Simulation summary

1. non-crystalline HfO2 on top of a single WSe2 monolayer, W atom (bonded to 1 H at 1.69 Å and 5 Se at 2.51 to 2.54 Å; bonded to the added H; 3.1 Å into the monolayer WSe2 from the other interface) at a Se vacancy with added 2 H (charge 0; 2.0 Å into the monolayer WSe2 from the interface) in a stack: HSE06 ΔSCF on HSE06+D3(BJ) geometries (remark: atoms' shifts narrowly missed their lab check; one small model of the interface) W 4f XPS shift relative to the mean line of pristine monolayer WSe2 -0.31 eV